First-principles data

With HSE06 on r2SCAN geometries, we obtain for a Zn atom (bonded to 4 O; 3.20 Å from the defect) at an O vacancy holding one H (charge +1; as H on metal; the missing O was bonded to 2 In and 1 Ga; nearest metals Ga at 1.8 Å, In at 2.0 Å, In at 2.4 Å, Zn at 3.2 Å and Zn at 3.3 Å) in melt-quenched amorphous InGaZnO4 (quench rate 3 K/ps) (remark: such values missed their lab check; a learned potential made the glass) a ⁶⁷Zn quadrupole coupling C_Q (eQV_zz/h) of 23.5 MHz.